{"compound": "BeO", "space_group": "P42/mnm", "method": "HSE06", "calculated band gap [eV]": 9.18, "observed": "BeO (wurtzite, P63mc): band gap = 10.63 eV (77 K, direct)"}
{"compound": "Hf₄Si₂CN", "space_group": "P-3m1, #164", "method": "MACE-MPA-0 (machine-learned potential)", "elastic constant C44 [GPa]": 117.8, "Poisson's ratio (Hill average)": 0.269, "longitudinal speed of sound in a polycrystal [km/s]": 5.017, "transverse speed of sound in a polycrystal [km/s]": 2.822, "elastic Debye temperature [K]": 376.5}
{"compound": "Zn₆S₂Se₃Te", "space_group": "Pm, #6", "method": "PBEsol", "calculated smallest direct gap [eV]": 0.897}
{"compound": "ZrGe₅N₈", "space_group": "I-4, #82", "method": "HSE06", "calculated smallest direct gap [eV]": 2.780}
{"compound": "Sr₃MoS₆", "space_group": "P2₁/c, #14", "method": "HSE06", "calculated band gap [eV]": 0.68}
{"compound": "CsTl₂TaSe₄", "space_group": "I-42m, #121", "method": "rVV10", "remark": "doubtful: it includes the strain energy of another functional's geometry", "formation energy [eV per atom]": -0.77}
{"compound": "Na₂La₂BiCl₅", "space_group": "I4/mmm, #139", "method": "HSE06+D3(BJ)", "remark": "doubtful: it includes the strain energy of another functional's geometry", "formation energy [eV per atom]": -1.85}
{"compound": "Zr3VO", "space_group": "Cmcm", "system": "spins ferromagnetic", "method": "r2SCAN", "lattice constant a [Å]": 3.302, "lattice constant b [Å]": 11.74, "lattice constant c [Å]": 8.920, "density [g/cm³]": 6.542, "mean distance to the nearest neighbour [Å]": 2.415}